DFT results

Compound; Space group; Method; Remark; ΔHf [eV atom⁻¹]
ZnPd2Lu4Mg; R-3m; DFT-PBE; -; -0.55
BiCd3PAs2; P-6m2; DFT (LDA); -; 0.17
SnSi2O6; C222; RPBE+D3; doubtful: it includes the strain energy of another functional's geometry; -2.11
Ni3RuSi4; Pm; DFT-PBE; -; -0.54
SnGe2S3; Cm; DFT-PBE; doubtful: it relaxed to a cell whose proportions differ from the given one's by over 8%; -0.29
NbTaAg2O6; R3; DFT (LDA); doubtful: it includes the strain energy of another functional's geometry; -2.17
Co2ReMoP2; Pmn2_1; rSCAN; doubtful: it includes the strain energy of another functional's geometry; -0.45
Ga3PAs2; P3m1; DFT-PBE; -; -0.36
SnSi2Ge3; Imm2; DFT-r2SCAN; doubtful: it includes the strain energy of another functional's geometry; 0.06
V2PdNiSi2; R3m; PET-OMat-S (machine-learned potential); -; -0.04
CoSb6Se2; P-62m; DFT (LDA); -; 0.12
CuCs2PBr6; P4/mmm; SevenNet-l3i5 (machine-learned potential); -; -0.95